Computed values

BEEF-vdW on rescaled rev-vdW-DF2 geometries predicts that Al_Mo in the outermost atomic layer of Mo(111) (remark: the same calculation in rev-vdW-DF2 missed its lab check on pure metals) has an Al-for-Mo substitution energy vs. solid aluminum and molybdenum of -1.22 eV and a seg. energy (ref. like site at depth 5.2 Å, negative favors this site) of -1.09 eV. RPBE on rescaled rev-vdW-DF2 geometries predicts that B in place of one N atom 0.8 Å below the N-terminated ε-TaN(10-11) surface (remark: the same calculation in rev-vdW-DF2 missed its lab check on pure metals) has a substitution energy (B taken from gaseous BH3 minus 3/2 H2, N returned to gaseous NH3 minus 3/2 H2) of 0.45 eV and a seg. energy (ref. like site at depth 4.8 Å, negative favors this site) of -0.10 eV. r2SCAN+rVV10 on rescaled rev-vdW-DF2 geometries predicts that a substitutional Ag impurity at a lattice site 2.1 Å beneath the (0001) surface of Ru (remark: the same calculation in rev-vdW-DF2 missed its lab check on pure metals) has an Ag-for-Ru substitution energy vs. solid silver and ruthenium of 2.06 eV and a seg. energy (ref. like site at depth 4.2 Å, negative favors this site) of 0.30 eV. rev-vdW-DF2 predicts that S_Ru in RuAl(100) (Al-terminated, site depth 4.3 Å) (remark: this method missed its lab check on pure metals) has a reaction energy for substituting S for Ru, consuming H2S(g) and releasing H2(g) and Ru(s) of 1.30 eV. r2SCAN+rVV10 on rescaled rev-vdW-DF2 geometries predicts that B in place of one N atom in the top plane of the TiN(100) surface (remark: the same calculation in rev-vdW-DF2 missed its lab check on pure metals) has a substitution energy (B taken from gaseous BH3 minus 3/2 H2, N returned to gaseous NH3 minus 3/2 H2) of 0.68 eV and a seg. energy (ref. like site at depth 4.3 Å, negative favors this site) of -0.05 eV. BEEF-vdW on rescaled rev-vdW-DF2 geometries gives Si in place of one Mo atom 5.0 Å below the Si-terminated tetragonal MoSi2(112) surface (remark: the same calculation in rev-vdW-DF2 missed its lab check on pure metals) a Si-for-Mo substitution energy vs. solid silicon and molybdenum of 4.16 eV. RPBE on rescaled rev-vdW-DF2 geometries gives one carbon atom incorporated on the tungsten sublattice of tetragonal WSi2 at 1.2 Å below the silicon-terminated (112) face (C moves off-site on relaxation) (remark: the same calculation in rev-vdW-DF2 missed its lab check on pure metals; a host atom moved far off its site; metastable, as a structure with a displaced host atom lies lower) an E_sub (C from CH4(g) − 2 H2(g), W to W(s)) of 4.98 eV. rev-vdW-DF2 predicts that a substitutional In impurity at a lattice site 4.6 Å beneath the (110) surface of Ta (remark: this method missed its lab check on pure metals) has a substitutional impurity formation energy (μ_In set by gaseous InH3 minus 3/2 H2, μ_Ta by bulk solid Ta) of -1.86 eV.